Calculated properties

gallium nitride, Fe–N defect pair (Fe_Ga–N_i), charge +1, spin 5/2, about C1 symmetry, nucleus: Ga with 4 N at 1.93 to 1.96 Å, 3.17 Å from the atom with the most spin | HSE06 (remark: a state with opposed spins is lower; not HSE06's ground state) | nuclear quadrupole coupling constant (NQCC) of gallium-69 4.80 MHz | quadrupolar asymmetry parameter η_Q 0.71 | Voronoi atomic spin population ρ 0.008 electrons | s-orbital spin population in the atom's PAW sphere 0.002 electrons | p-orbital spin population in the atom's PAW sphere 0.004 electrons | d-orbital spin population in the atom's PAW sphere 0.003 electrons